DFT results

Calculations on GaPt$_2$SiSr [#129] with r2SCAN yield a quadrupole coupling size (Ga) of 9.81 MHz, a highest NQR line (Ga) of 4.90 MHz, a field gradient Vzz (Si) of -1.20 ×10²¹ V/m² and a field gradient's asymmetry (Si) of 0.00.